{"compound": "MnCoIrSn", "space_group": "Pmmm", "method": "PBEsol+DMFT", "maximum PM-phase persistent d-shell moment [μ_B]": 3.568, "largest unscreened (instantaneous) d-shell local moment [μ_B]": 3.721}